Computed values

Within NEVPT2, ZnTaAsO6 (#149) is found to have a d–d excitation energy to the ³T_2(F) state of nickel(II) of 0.68 eV, a Ni²⁺ ³A_2 → ³T_1(F) transition energy of 1.17 eV and an E(³T_1(P)) of Ni²⁺ of 2.91 eV.

ZnSO4 (Pnma) was studied in NEVPT2, where its d–d excitation energy to the ³T_2(F) state of nickel(II) equals 0.80 eV, its Ni²⁺ ³A_2 → ³T_1(F) transition energy equals 1.45 eV and its E(³T_1(P)) of Ni²⁺ equals 3.12 eV.